## hexagonal Mn3Cu3GeAs2 in P-62m
r²SCAN results
N(E_F): 0.23 per eV per atom

## hexagonal Li3Ti2B6 in P-6m2
r²SCAN results
ΔE_f: -0.69 eV per atom